DFT results

compound & space group & case & functional & result \\
\hline
TaNi7 & P-6m2 & - & GGA-PBEsol & electronic DOS in a window of about ±0.4 eV centered on the Fermi energy 1.439 states/eV per atom \\
NbTi2ZrN4 & P4mm, #99 & Sn_Ti defect (site 1 of 2), 1/8 substitution & r²SCAN-L & electronic DOS in a window of about ±0.4 eV centered on the Fermi energy 0.441 states/eV per atom \\
Al13Cr4Si4 & I-4m2, #119 & - & HSE & electronic DOS in a window of about ±0.4 eV centered on the Fermi energy 0.186 states/eV per atom; degree of spin polarisation around EF 6.39 %; largest on-site spin moment 0.824 μ_B \\
B2 TiCo & Pm-3m & Bi substituting for Co, 1 in 16 & r²SCAN+rVV10 & electronic DOS in a window of about ±0.4 eV centered on the Fermi energy 0.725 states/eV per atom; degree of spin polarisation around EF 61.28 %; cell spin magnetic moment 15.94 μ_B; largest on-site spin moment 1.539 μ_B \\
NiLaN & P42/mmc, #131 & - & optB88-vdW & electronic DOS in a window of about ±0.4 eV centered on the Fermi energy 0.550 states/eV per atom \\
AlZn2Nb & P4/mmm, #123 & Al_Zn (q = 0) defect, 32-atom supercell & GGA-PBEsol & electronic DOS in a window of about ±0.4 eV centered on the Fermi energy 0.243 states/eV per atom \\
VTi2Zr2C5 & R-3m, #166 & - & HSE & electronic DOS in a window of about ±0.4 eV centered on the Fermi energy 0.182 states/eV per atom \\
Al5Ru6P & Immm, #71 & V_Al (q = 0) defect (site 1 of 3), 24-atom supercell & GGA-PBEsol & electronic DOS in a window of about ±0.4 eV centered on the Fermi energy 0.729 states/eV per atom \\